Calculated properties

Formula & Symmetry & Theory & Remark & Result \\
\hline
CrB-type HfPt & - & r2SCAN meta-GGA & - & maximum phonon frequency 165 cm^-1; average phonon frequency 113 cm^-1; T$_D$ derived from the average phonon frequency 218 K; largest gap in the phonon spectrum 0 cm^-1; zero-point energy correction 21.1 meV/atom; mass-specific isochoric heat capacity at 298 K 0.130 kJ/(kg K) \\
RbCo$_2$Se$_3$ & Cmcm, No. 63 & r2SCAN meta-GGA & may be too low, without LO-TO splitting & maximum phonon frequency 311 cm^-1 \\
Sr$_6$YCr(BO$_3$)$_6$ & R$\bar{3}$, No. 148 & r²SCAN+U & - & maximum phonon frequency 1357 cm^-1; ω$_{LO}$,max at Γ 1344 cm^-1; average phonon frequency 476 cm^-1; T$_D$ derived from the average phonon frequency 914 K; largest gap in the phonon spectrum 251 cm^-1; zero-point energy correction 88.6 meV/atom \\
GeSe & R$\bar{3}$m, No. 166 & r²SCAN+rVV10 & may be too low, without LO-TO splitting & maximum phonon frequency 259 cm^-1 \\
Mg2HgTe3 & Cc & r²SCAN+rVV10 & - & maximum phonon frequency 280 cm^-1; ω$_{LO}$,max at Γ 280 cm^-1; average phonon frequency 135 cm^-1; T$_D$ derived from the average phonon frequency 259 K; largest gap in the phonon spectrum 103 cm^-1; zero-point energy correction 25.1 meV/atom \\
YAuO3 & P21/m & r2SCAN meta-GGA & - & maximum phonon frequency 710 cm^-1; ω$_{LO}$,max at Γ 710 cm^-1; average phonon frequency 338 cm^-1; T$_D$ derived from the average phonon frequency 649 K; largest gap in the phonon spectrum 0 cm^-1; zero-point energy correction 62.9 meV/atom \\
Ba$_7$Al(BO$_3$)$_6$ & R$\bar{3}$, No. 148 & r2SCAN meta-GGA & may be too low, without LO-TO splitting & maximum phonon frequency 1246 cm^-1 \\
NaBaBi & P-62m & r²SCAN+rVV10 & - & maximum phonon frequency 175 cm^-1; average phonon frequency 93 cm^-1; T$_D$ derived from the average phonon frequency 178 K; largest gap in the phonon spectrum 13 cm^-1; zero-point energy correction 17.3 meV/atom; mass-specific isochoric heat capacity at 298 K 0.199 kJ/(kg K) \\
Fe$_{15}$Ni & Pm$\bar{3}$m, No. 221 & r2SCAN meta-GGA & - & maximum phonon frequency 312 cm^-1; average phonon frequency 222 cm^-1; T$_D$ derived from the average phonon frequency 427 K; largest gap in the phonon spectrum 0 cm^-1; zero-point energy correction 41.4 meV/atom; mass-specific isochoric heat capacity at 298 K 0.403 kJ/(kg K) \\
SnSiF$_6$ & C2/c, No. 15 & r2SCAN meta-GGA & - & maximum phonon frequency 850 cm^-1; ω$_{LO}$,max at Γ 850 cm^-1; average phonon frequency 336 cm^-1; T$_D$ derived from the average phonon frequency 645 K; largest gap in the phonon spectrum 64 cm^-1; zero-point energy correction 62.6 meV/atom \\
SrZnAs$_2$O$_7$ & P2$_1$/c, No. 14 & r2SCAN meta-GGA & - & maximum phonon frequency 929 cm^-1; ω$_{LO}$,max at Γ 929 cm^-1; average phonon frequency 380 cm^-1; T$_D$ derived from the average phonon frequency 730 K; largest gap in the phonon spectrum 169 cm^-1; zero-point energy correction 70.8 meV/atom \\
BaCu(TeO3)2 & C2/c & r2SCAN meta-GGA & - & maximum phonon frequency 791 cm^-1; ω$_{LO}$,max at Γ 790 cm^-1; average phonon frequency 308 cm^-1; T$_D$ derived from the average phonon frequency 591 K; largest gap in the phonon spectrum 78 cm^-1; zero-point energy correction 57.3 meV/atom \\
RbAuI$_3$ & C2/m, No. 12 & r²SCAN+rVV10 & - & maximum phonon frequency 195 cm^-1; ω$_{LO}$,max at Γ 195 cm^-1; average phonon frequency 71 cm^-1; T$_D$ derived from the average phonon frequency 137 K; largest gap in the phonon spectrum 22 cm^-1; zero-point energy correction 13.2 meV/atom \\
Mg$_3$ZnO$_4$ & Cm, No. 8 & r2SCAN meta-GGA & - & maximum phonon frequency 702 cm^-1; ω$_{LO}$,max at Γ 702 cm^-1; average phonon frequency 384 cm^-1; T$_D$ derived from the average phonon frequency 737 K; largest gap in the phonon spectrum 0 cm^-1; zero-point energy correction 71.5 meV/atom \\
CeAsO$_4$ & P2$_1$/c, No. 14 & r²SCAN+U & - & maximum phonon frequency 914 cm^-1; ω$_{LO}$,max at Γ 905 cm^-1; average phonon frequency 371 cm^-1; T$_D$ derived from the average phonon frequency 712 K; largest gap in the phonon spectrum 267 cm^-1; zero-point energy correction 69.0 meV/atom \\
Y$_3$Co$_2$Ge$_3$ & Cmcm, No. 63 & r2SCAN meta-GGA & - & maximum phonon frequency 267 cm^-1; average phonon frequency 158 cm^-1; T$_D$ derived from the average phonon frequency 303 K; largest gap in the phonon spectrum 0 cm^-1; zero-point energy correction 29.4 meV/atom; mass-specific isochoric heat capacity at 298 K 0.314 kJ/(kg K) \\
CaPdSeO$_6$ & P312, No. 149 & r2SCAN meta-GGA & - & maximum phonon frequency 712 cm^-1; ω$_{LO}$,max at Γ 710 cm^-1; average phonon frequency 412 cm^-1; T$_D$ derived from the average phonon frequency 790 K; largest gap in the phonon spectrum 76 cm^-1; zero-point energy correction 76.6 meV/atom \\
MgInSb & Pnma & r²SCAN+rVV10 & - & maximum phonon frequency 248 cm^-1; average phonon frequency 118 cm^-1; T$_D$ derived from the average phonon frequency 226 K; largest gap in the phonon spectrum 48 cm^-1; zero-point energy correction 21.9 meV/atom; mass-specific isochoric heat capacity at 298 K 0.277 kJ/(kg K) \\
SrCaMo$_2$O$_8$ & I$\bar{4}$m2, No. 119 & r2SCAN meta-GGA & - & maximum phonon frequency 953 cm^-1; average phonon frequency 357 cm^-1; T$_D$ derived from the average phonon frequency 684 K; largest gap in the phonon spectrum 406 cm^-1; zero-point energy correction 66.3 meV/atom; mass-specific isochoric heat capacity at 298 K 0.511 kJ/(kg K) \\
Co$_5$Ge & Cmmm, No. 65 & r2SCAN meta-GGA & - & maximum phonon frequency 297 cm^-1; average phonon frequency 193 cm^-1; T$_D$ derived from the average phonon frequency 370 K; largest gap in the phonon spectrum 0 cm^-1; zero-point energy correction 35.9 meV/atom; mass-specific isochoric heat capacity at 298 K 0.377 kJ/(kg K) \\
MgGaMoO4 & Imma & r²SCAN+U & - & maximum phonon frequency 733 cm^-1; ω$_{LO}$,max at Γ 732 cm^-1; average phonon frequency 387 cm^-1; T$_D$ derived from the average phonon frequency 742 K; largest gap in the phonon spectrum 27 cm^-1; zero-point energy correction 71.9 meV/atom \\
In$_2$GaF$_8$ & C2/m, No. 12 & r2SCAN meta-GGA & has imaginary modes; may be too low, without LO-TO splitting & maximum phonon frequency 566 cm^-1 \\
FeCr4F12 & Immm & r²SCAN+U & has imaginary modes; may be too low, without LO-TO splitting & maximum phonon frequency 564 cm^-1 \\
Ag$_3$(SO$_4$)F & P$\bar{4}$3m, No. 215 & r2SCAN meta-GGA & - & maximum phonon frequency 1121 cm^-1; ω$_{LO}$,max at Γ 1117 cm^-1; average phonon frequency 332 cm^-1; T$_D$ derived from the average phonon frequency 636 K; largest gap in the phonon spectrum 362 cm^-1; zero-point energy correction 61.7 meV/atom \\
RbMoBr$_6$ & C2/c, No. 15 & r²SCAN+U+rVV10 & may be too low, without LO-TO splitting & maximum phonon frequency 262 cm^-1 \\
Ag$_2$GeS$_3$ & Cc, No. 9 & r2SCAN meta-GGA & - & maximum phonon frequency 434 cm^-1; ω$_{LO}$,max at Γ 434 cm^-1 \\
K2NaBP2 & C2/m & r²SCAN+rVV10 & - & maximum phonon frequency 1177 cm^-1; ω$_{LO}$,max at Γ 1177 cm^-1; average phonon frequency 230 cm^-1; T$_D$ derived from the average phonon frequency 441 K; largest gap in the phonon spectrum 621 cm^-1; zero-point energy correction 42.7 meV/atom \\
Zr$_3$AlC & Cmcm, No. 63 & r2SCAN meta-GGA & - & maximum phonon frequency 549 cm^-1; average phonon frequency 254 cm^-1; T$_D$ derived from the average phonon frequency 487 K; largest gap in the phonon spectrum 163 cm^-1; zero-point energy correction 47.3 meV/atom; mass-specific isochoric heat capacity at 298 K 0.345 kJ/(kg K) \\
Sr$_5$Nb$_5$O$_{17}$ & Pnnm, No. 58 & r2SCAN meta-GGA & has imaginary modes; may be too low, without LO-TO splitting & maximum phonon frequency 852 cm^-1 \\
Sn$_5$Se$_6$ & C2/m, No. 12 & r²SCAN+rVV10 & - & maximum phonon frequency 163 cm^-1; average phonon frequency 95 cm^-1; T$_D$ derived from the average phonon frequency 183 K; largest gap in the phonon spectrum 0 cm^-1; zero-point energy correction 17.7 meV/atom; mass-specific isochoric heat capacity at 298 K 0.252 kJ/(kg K) \\
B2 HfCo & Pm-3m & r2SCAN meta-GGA & - & maximum phonon frequency 201 cm^-1; average phonon frequency 150 cm^-1; T$_D$ derived from the average phonon frequency 288 K; largest gap in the phonon spectrum 0 cm^-1; zero-point energy correction 27.9 meV/atom; mass-specific isochoric heat capacity at 298 K 0.201 kJ/(kg K) \\
K3VS4 & Pnma & r²SCAN+rVV10 & - & maximum phonon frequency 517 cm^-1; ω$_{LO}$,max at Γ 517 cm^-1; average phonon frequency 187 cm^-1; T$_D$ derived from the average phonon frequency 358 K; largest gap in the phonon spectrum 202 cm^-1; zero-point energy correction 34.7 meV/atom \\